First-principles data

## Ti₃Zn₂O in P4₁32, copper substituting for zinc, 1 out of 8
DFT-LDA results
remark: doubtful: it includes the strain energy of another functional's geometry
substitutional energy: 0.3 eV

## YCuAl₂ in C2/m, lanthanum substituting for yttrium (20-fold site), 1 out of 9
HSE06 hybrid DFT results
remark: doubtful: it includes the strain energy of another functional's geometry
substitutional energy: -0.1 eV

## TiNi₂ in P6₃/mmc, aluminum substituting for nickel (site 1 of 2), 1 out of 24
r2SCAN meta-GGA results
substitutional energy: -1.0 eV

## CoPt5 in Amm2, Pd substituting for Pt (site 3 of 5), 1 in 30
r2SCAN meta-GGA results
remark: doubtful: it includes the strain energy of another functional's geometry
substitutional energy: 0.0 eV

## ZnTe in P6422, Fe substituting for Zn, 1 in 12
r2SCAN meta-GGA results
substitutional energy: 1.2 eV

## Hf₄AlGe₇ in C2, silicon substituting for aluminum, 1 out of 4
r²SCAN+SOC results
remark: doubtful: it includes the strain energy of another functional's geometry
substitutional energy: 0.2 eV

## scandium monotelluride in P6₃/mmc, manganese substituting for scandium, 1 out of 16
BEEF-vdW results
remark: doubtful: it includes the strain energy of another functional's geometry
substitutional energy: 1.8 eV

## ScInN2 in C2/c, Si substituting for N (next to 3 In and 3 Sc), 1 in 16
MACE-MPA-0 (machine-learned potential) results
substitutional energy: 4.4 eV

## W₃MoS₇Te in P3m1, selenium substituting for tellurium, 1 out of 4
rVV10 results
substitutional energy: -1.2 eV

## BaSrPt in F4̄3m, aluminum substituting for platinum, 1 out of 8
r²SCAN+rVV10 results
remark: doubtful
substitutional energy: 2.4 eV

## Ga₃Al₅N₄P₄ in Pm, mercury substituting for gallium (next to 3 N and 1 P), 1 out of 6
HSE06 hybrid DFT results
substitutional energy: 2.0 eV

## Ga₃PAsSb in P4̄m2, selenium substituting for arsenic, 1 out of 4
HSE06 hybrid DFT results
remark: doubtful: it includes the strain energy of another functional's geometry
substitutional energy: 0.7 eV

## BeB₂C₂ in Pmmn, aluminum substituting for boron (site 3 of 3), 1 out of 16
HSE06 hybrid DFT results
remark: doubtful: it includes the strain energy of another functional's geometry
substitutional energy: 3.9 eV

## LiCoSO₄F in P1̄, bismuth substituting for cobalt (site 1 of 2), 1 out of 4
GGA-PBEsol results
substitutional energy: -0.2 eV

## FePd2Ni7 in P2/m, Co substituting for Pd, 1 in 6
HSE06 hybrid DFT results
remark: doubtful: it includes the strain energy of another functional's geometry
substitutional energy: -0.1 eV

## Al₂PSb in I4̄2d, arsenic substituting for antimony, 1 out of 16
rev-vdW-DF2 results
remark: doubtful: it includes the strain energy of another functional's geometry
substitutional energy: -0.6 eV

## cubic ReO3 in Pm-3m, P substituting for O, 1 in 24
GGA-PBEsol results
remark: doubtful
substitutional energy: 4.8 eV

## MgCd₄S₃Se₂ in Cm, lithium substituting for cadmium (next to 4 Se), 1 out of 12
r2SCAN meta-GGA results
substitutional energy: 0.1 eV

## Li₂InGaS₄ in I4̄, germanium substituting for indium, 1 out of 4
r2SCAN meta-GGA results
substitutional energy: 2.1 eV

## D019 Ti₃Sn, nickel substituting for tin, 1 out of 6
mBEEF results
substitutional energy: 1.5 eV

## RuNi7 in Fm-3m, Co substituting for Ru, 1 in 4
r2SCAN meta-GGA results
substitutional energy: -0.5 eV

## 6R-TaS2 in R3m, Te substituting for Ta (site 2 of 2), 1 in 8
optB88-vdW results
substitutional energy: 5.6 eV

## V₂O₃F₃ in P1, molybdenum substituting for vanadium (site 1 of 4), 1 out of 12
SOGGA results
remark: doubtful: it includes the strain energy of another functional's geometry
substitutional energy: 1.6 eV

## Ca₂NbNi₃As₄ in C222, lead substituting for arsenic (site 3 of 3), 1 out of 12
PET-OMAD-S (machine-learned potential) results
substitutional energy: 2.1 eV